First-principles data

We ran PBEsol on HSE06 geometries on Fe on a lattice site in diamond (C) (charge +1, spin 1/2, about D2d symmetry, nucleus: C with 4 C at 1.51 to 1.55 Å, 2.56 Å from the atom with the most spin, mean of 8 alike) (remark: not a gapped ground state in this method) and found that its carbon-13 contact hyperfine coupling is 5.75 MHz, its axial component b of the carbon-13 hyperfine tensor (A∥ = a + 2b) is 1.26 MHz and its ∫(ρ↑ − ρ↓) dV over the atom's Voronoi cell is 0.006 electrons.
We ran DFT-HSE06 on a Sc substitutional on Si complexed with a C interstitial in 4H-SiC (4H polytype, charge -2, spin 1/2, on the quasi-cubic site of Si, about Cs symmetry, nucleus: C with 1 C at 1.39 Å, 2 Si at 1.73 to 1.86 Å and 1 Sc at 2.11 Å, part of the defect and with the most spin, mean of 2 alike) and found that its carbon-13 contact hyperfine coupling is 13.6 MHz, its axial component b of the carbon-13 hyperfine tensor (A∥ = a + 2b) is 24.6 MHz, its ∫(ρ↑ − ρ↓) dV over the atom's Voronoi cell is 0.264 electrons, its Ns↑ − Ns↓ in the atom's PAW sphere is 0.006 electrons and its site-projected net spin of p character (PAW sphere) is 0.129 electrons.